compound	case	functional	remark	excess energy over the bulk monoclinic (P21/c) polymorph and free H2O molecules at 0 K [meV per cation]	ΔE_bulk of the parent phase relative to the m-phase (P21/c) [meV per cation]
unsupported 4-cation-layer Hf0.5Zr0.5O2 (110) slab cleaved from the centrosymmetric orthorhombic Pbcn phase	indices based on a 5.0 × 5.7 × 5.2 Å unit cell, layered Hf/Zr ordering, 2 adsorbed H2O per face, 39 Å² surface cell	r2SCAN on r2SCAN+rVV10 geometries	not checked against measurements	104.1	107.5
antipolar Pbca ZrO2 (210) slab in vacuum (8 cation layers)	indices for (a, b, c) = (10.1, 5.3, 5.1) Å, 6 H2O(ads) per 74 Å² on each side	one-shot HSE06 on r2SCAN+rVV10 orbitals and geometries	not checked against measurements	-10.5	54.5
6-cation-layer unsupported (010) slab of polar Pmn2_1 HfO2	indices for (a, b, c) = (3.4, 5.1, 3.8) Å, 2 H2O(ads) per 26 Å² on each side	LDA on r2SCAN+rVV10 geometries	not checked against measurements	-2.4	101.0